Computed values

| Crystal | Symmetry | Method | Bulk modulus [GPa] | experimental value |
|---|---|---|---|---|
| Fe4CoB2P | I4/mcm | r2SCAN | 193 | - |
| ferrous metasilicate (FeSiO$_{3}$) | #15 | r2SCAN+U | 84 | bulk modulus = 113 GPa (clinoferrosilite, C2/c, single crystal, isothermal, third-order Birch-Murnaghan fit, high-pressure phase extrapolated to zero pressure, high-pressure single-crystal XRD) |
| AcFe$_{5}$P$_{3}$ | #63 | r2SCAN | 117 | - |
| CaMn4Al8 | I4/mmm | r2SCAN | 82 | - |